{"compound": "ordered HgSn0.5Si0.5As2", "space_group": "I-4, no. 82", "method": "r2SCAN+rVV10", "ΔH_f [eV/atom]": -0.04}
{"compound": "Pr2PtZn", "space_group": "P21/m", "method": "DFT-r2SCAN", "ΔH_f [eV/atom]": -0.77}
{"compound": "Y2MgNi2", "space_group": "P4/mbm", "method": "DFT-r2SCAN", "ΔH_f [eV/atom]": -0.32}
{"compound": "monoclinic NbTe2", "space_group": "C2/m", "method": "DFT-r2SCAN", "ΔH_f [eV/atom]": -0.54}
{"compound": "PbMg17Zn18Se18S18", "space_group": "P3m1", "method": "HSEsol", "ΔH_f [eV/atom]": -1.17}
{"compound": "Mg8Cd7SnO16", "space_group": "P-1", "method": "r2SCANh", "ΔH_f [eV/atom]": -2.00}
{"compound": "CuAu-I-type MnPd", "method": "DFT-r2SCAN", "ΔH_f [eV/atom]": -0.55}
{"compound": "NaTbSe4", "space_group": "P4/nbm", "method": "DFT-r2SCAN", "ΔH_f [eV/atom]": -1.29}
{"compound": "MgCl6", "space_group": "P-1", "method": "r2SCAN+rVV10", "ΔH_f [eV/atom]": -1.02}
{"compound": "TiSnO4", "space_group": "Cmmm, no. 65", "method": "DFT-r2SCAN", "ΔH_f [eV/atom]": -2.58}
{"compound": "epsilon1-Cu3Ge", "space_group": "Pmmn", "method": "DFT-PBEsol", "ΔH_f [eV/atom]": -0.04}
{"compound": "LuAg16Ga7Al8S32", "space_group": "I-4, no. 82", "method": "r2SCANh", "ΔH_f [eV/atom]": -0.85}
{"compound": "SrBi16Ni7O48", "space_group": "C2/m, no. 12", "method": "r2SCAN+U", "ΔH_f [eV/atom]": -1.10}
{"compound": "LiSc3O4", "space_group": "I4/mmm, no. 139", "method": "r2SCAN+rVV10", "ΔH_f [eV/atom]": -3.26}
{"compound": "ZnAlPS", "space_group": "Pca21", "method": "DFT-r2SCAN", "ΔH_f [eV/atom]": -0.87}
{"compound": "MnRh6In5", "space_group": "Cmmm, no. 65", "method": "DFT-r2SCAN", "ΔH_f [eV/atom]": -0.53}